DFT results

| Crystal | Symmetry | Functional | Remark | Compression modulus [GPa] |
|---|---|---|---|---|
| Cd$_{2}$GeSiAs$_{4}$ | I$\bar{4}$2m | MACE-MPA-0 (machine-learned potential) | - | 51 |
| Sc$_{2}$TiPt$_{3}$ | Immm | PBEsol | - | 158 |
| Al$_{3}$B$_{3}$P$_{4}$As$_{2}$ | P3m1 | PBEsol | - | 103 |
| BeMg$_{3}$S$_{4}$ | Cm | SevenNet-l3i5 (machine-learned potential) | - | 63 |
| CdFeSn | P4/nmm | rVV10 | - | 60 |
| CoIn$_{2}$ | P4/mmm | HSE06 | - | 103 |
| Mg$_{3}$Cu$_{6}$AlGa$_{2}$ | C2/m | r²SCAN | - | 100 |
| Ba$_{6}$SSe$_{3}$Te$_{2}$ | C2/m | PBEsol | - | 38 |
| Ti$_{6}$Zn$_{4}$AlCd | C2/m | r²SCAN | doubtful | 112 |
| PRhF6 | R-3 | PBEsol | - | 22 |
| ZnAlBSe$_{4}$ | I$\bar{4}$ | PBEsol | - | 54 |
| Zn$_{3}$Si | Cmmm | PBEsol | - | 91 |
| ZrMoTi2Si4 | Pm | PET-OMAD-S (machine-learned potential) | - | 157 |
| Ag$_{3}$SbO$_{4}$ | P$\bar{4}$3n | MACE-MPA-0 (machine-learned potential) | - | 72 |
| CsKHgF$_{6}$ | P3m1 | PET-MAD-S 1.6 (machine-learned potential) | - | 29 |
| Ca$_{2}$Ir$_{3}$As | R$\bar{3}$m | HSE06 | - | 157 |